Simulation summary

According to r2SCAN+rVV10, one Ne atom in SiO2 (amorphous, ordinary density, from bond switching) (at one cell's lowest site, centred 2.83 Å from the nearest atom of the undisturbed glass, closest contact Ne to O 2.85 Å, at rest) (remark: the glass is a bond-switching model) has a highest harmonic frequency from the guest-only partial Hessian of 90 1/cm, a rigid-host harmonic frequency ω of guest mode 2 (in descending order of frequency) of 50 1/cm and a 3rd highest harmonic eigenfrequency of the guest with the glass immobilised of 40 1/cm.

According to r2SCAN+rVV10, one triplet O2 molecule in Si27C18O45H54 model of porous organosilicate glass (SiCOH) with two methyls for every three silicon atoms (at one cell's bottleneck, centred 2.79 Å from the nearest atom of the undisturbed glass, closest contact O to H 2.81 Å, at the transition state) (remark: the glass is a bond-switching model; the search can miss sites where the gas takes an electron or reacts; the top is approximate, as no saddle converged) has a highest harmonic frequency from the guest-only partial Hessian of 1640 1/cm, a rigid-host harmonic frequency ω of guest mode 2 (in descending order of frequency) of 50 1/cm and a 3rd highest harmonic eigenfrequency of the guest with the glass immobilised of 40 1/cm.

At the r2SCAN+rVV10 level, one He atom in amorphous silicon nitride with 20 at.% incorporated H (SiN:H, simulated as Si44N62H26) (at one cell's lowest site, centred 2.18 Å from the nearest atom of the undisturbed glass, closest contact He to H 2.25 Å, at rest) (remark: the glass is a bond-switching model) shows a highest harmonic frequency from the guest-only partial Hessian of 250 1/cm, a rigid-host harmonic frequency ω of guest mode 2 (in descending order of frequency) of 180 1/cm and a 3rd highest harmonic eigenfrequency of the guest with the glass immobilised of 100 1/cm.

At the r2SCAN+rVV10 level, one Cl2 molecule in hydrogenated a-SiCN containing 39 atom % H (Si36N22C28H54 supercell) (at one cell's lowest site, centred 2.69 Å from the nearest atom of the undisturbed glass, closest contact Cl to H 2.37 Å, at rest) (remark: the glass is a bond-switching model; for the intact gas, which may also react with the glass) shows a highest harmonic frequency from the guest-only partial Hessian of 500 1/cm, a rigid-host harmonic frequency ω of guest mode 2 (in descending order of frequency) of 110 1/cm, a 3rd highest harmonic eigenfrequency of the guest with the glass immobilised of 110 1/cm, a 4th highest harmonic eigenfrequency of the guest with the glass immobilised of 90 1/cm, a 5th highest harmonic eigenfrequency of the guest with the glass immobilised of 70 1/cm and a 6th highest harmonic eigenfrequency of the guest with the glass immobilised of 60 1/cm.

According to r2SCAN+rVV10, one NH3 molecule in amorphous organosilicate dielectric (SiCOH) containing one -CH3 group per silicon atom (simulated as Si22C22O33H66) (at one cell's bottleneck, centred 1.51 Å from the nearest atom of the undisturbed glass, closest contact H to H 2.10 Å, at the transition state) (remark: the glass is a bond-switching model; one of the path's saddles is unconfirmed, so the barrier may be too low) has a 7th highest harmonic eigenfrequency of the guest with the glass immobilised of 280 1/cm, a 8th highest harmonic eigenfrequency of the guest with the glass immobilised of 160 1/cm, a 9th highest harmonic eigenfrequency of the guest with the glass immobilised of 140 1/cm, a 10th highest harmonic eigenfrequency of the guest with the glass immobilised of 120 1/cm and a 11th highest harmonic eigenfrequency of the guest with the glass immobilised of 100 1/cm.

At the r2SCAN+rVV10 level, one NH3 molecule in Si4O5N2 in non-crystalline form (at one cell's lowest site, centred 2.43 Å from the nearest atom of the undisturbed glass, closest contact N to Si 1.84 Å, at rest) (remark: a learned potential made the glass; bonds of the glass change) shows a 7th highest harmonic eigenfrequency of the guest with the glass immobilised of 870 1/cm, a 8th highest harmonic eigenfrequency of the guest with the glass immobilised of 810 1/cm, a 9th highest harmonic eigenfrequency of the guest with the glass immobilised of 570 1/cm, a 10th highest harmonic eigenfrequency of the guest with the glass immobilised of 250 1/cm, a 11th highest harmonic eigenfrequency of the guest with the glass immobilised of 230 1/cm and a 12th highest harmonic eigenfrequency of the guest with the glass immobilised of 170 1/cm.

At the r2SCAN+rVV10 level, one N2 molecule in hydrogenated amorphous carbon (a-C:H) with 36% H (modelled as C96H54) (at one cell's bottleneck, in a ring of 25 C atoms, centred 1.52 Å from the nearest atom of the undisturbed glass, closest contact N to H 2.10 Å, at the transition state) (remark: the glass is a bond-switching model; for the intact gas, which may also react with the glass) shows a highest harmonic frequency from the guest-only partial Hessian of 2420 1/cm, a rigid-host harmonic frequency ω of guest mode 2 (in descending order of frequency) of 340 1/cm, a 3rd highest harmonic eigenfrequency of the guest with the glass immobilised of 290 1/cm, a 4th highest harmonic eigenfrequency of the guest with the glass immobilised of 250 1/cm and a 5th highest harmonic eigenfrequency of the guest with the glass immobilised of 170 1/cm.

According to r2SCAN+rVV10, one H2O molecule in amorphous SiO2 with one OH group per six Si atoms (Si36O75H6 model) (at one cell's bottleneck, centred 2.34 Å from the nearest atom of the undisturbed glass, closest contact H to O 2.34 Å, at the transition state) (remark: the glass is a bond-switching model; a lower path may be missing) has a 7th highest harmonic eigenfrequency of the guest with the glass immobilised of 210 1/cm and a 8th highest harmonic eigenfrequency of the guest with the glass immobilised of 160 1/cm.

At the r2SCAN+rVV10 level, one CO2 molecule in borophosphosilicate glass with three B and two P to 14 Si (modelled as Si28B6P4O75) (at one cell's lowest site, centred 2.8 Å from the nearest atom of the undisturbed glass, closest contact O to O 2.78 Å, at rest) (remark: the glass is a bond-switching model) shows a 7th highest harmonic eigenfrequency of the guest with the glass immobilised of 130 1/cm, a 8th highest harmonic eigenfrequency of the guest with the glass immobilised of 110 1/cm and a 9th highest harmonic eigenfrequency of the guest with the glass immobilised of 70 1/cm.

According to r2SCAN+rVV10, one Ar atom in H-free a-SiO_xC_y with 9 at.% C (cell composition Si42C10O64) (at one cell's lowest site, centred 3.4 Å from the nearest atom of the undisturbed glass, closest contact Ar to O 3.41 Å, at rest) (remark: the glass is a bond-switching model) has a highest harmonic frequency from the guest-only partial Hessian of 40 1/cm and a rigid-host harmonic frequency ω of guest mode 2 (in descending order of frequency) of 30 1/cm.

According to r2SCAN+rVV10, one Ne atom in HfO2 in non-crystalline form (at one cell's lowest site, centred 2.29 Å from the nearest atom of the undisturbed glass, closest contact Ne to O 2.43 Å, at rest) (remark: a learned potential made the glass) has a highest harmonic frequency from the guest-only partial Hessian of 270 1/cm, a rigid-host harmonic frequency ω of guest mode 2 (in descending order of frequency) of 140 1/cm and a 3rd highest harmonic eigenfrequency of the guest with the glass immobilised of 90 1/cm.

According to r2SCAN+rVV10, one H2O molecule in TiO2 in non-crystalline form (at one cell's lowest site, centred 2.32 Å from the nearest atom of the undisturbed glass, closest contact H to O 1.95 Å, at rest) (remark: a learned potential made the glass; for the intact gas, which may also react with the glass) has a highest harmonic frequency from the guest-only partial Hessian of 3550 1/cm, a rigid-host harmonic frequency ω of guest mode 2 (in descending order of frequency) of 3490 1/cm, a 3rd highest harmonic eigenfrequency of the guest with the glass immobilised of 1580 1/cm, a 4th highest harmonic eigenfrequency of the guest with the glass immobilised of 720 1/cm, a 5th highest harmonic eigenfrequency of the guest with the glass immobilised of 630 1/cm and a 6th highest harmonic eigenfrequency of the guest with the glass immobilised of 550 1/cm.

According to r2SCAN+rVV10, one H2 molecule in HfSiO4 in non-crystalline form (at one cell's bottleneck, in a ring of 3 Hf, 2 Si and 5 O atoms, centred 2.06 Å from the nearest atom of the undisturbed glass, closest contact H to O 2.22 Å, at the transition state) (remark: a learned potential made the glass; the top is approximate, as no saddle converged) has a highest harmonic frequency from the guest-only partial Hessian of 4380 1/cm, a rigid-host harmonic frequency ω of guest mode 2 (in descending order of frequency) of 760 1/cm, a 3rd highest harmonic eigenfrequency of the guest with the glass immobilised of 620 1/cm, a 4th highest harmonic eigenfrequency of the guest with the glass immobilised of 520 1/cm and a 5th highest harmonic eigenfrequency of the guest with the glass immobilised of 400 1/cm.

According to r2SCAN+rVV10, one H2O molecule in organosilicate glass (SiCOH) with CH2 as a quarter of its bridges (modelled as Si32C16O48H32) (at one cell's lowest site, centred 2.26 Å from the nearest atom of the undisturbed glass, closest contact H to O 1.95 Å, at rest) (remark: the glass is a bond-switching model) has a highest harmonic frequency from the guest-only partial Hessian of 3730 1/cm, a rigid-host harmonic frequency ω of guest mode 2 (in descending order of frequency) of 3640 1/cm, a 3rd highest harmonic eigenfrequency of the guest with the glass immobilised of 1630 1/cm, a 4th highest harmonic eigenfrequency of the guest with the glass immobilised of 580 1/cm, a 5th highest harmonic eigenfrequency of the guest with the glass immobilised of 520 1/cm and a 6th highest harmonic eigenfrequency of the guest with the glass immobilised of 430 1/cm.